Computed values

Task: estimate the DFT-r2SCAN result for an Ir_Ga center in zinc-blende gallium monoarsenide (charge-neutral) (remark: rough, as its electronic state depends on the k-points; rough, as its distortion may be an artifact of one k-point).
Answer: distance between Ir and its 3 nearest As neighbours 2.38 Å, Ir–As bond-stretching stiffness for each of the 3 As atoms closest to Ir 9.5 eV/Å², distance between Ir and its 4th closest As neighbour 2.39 Å and Ir–As stretching force constant for the 4th nearest As atom 8.9 eV/Å²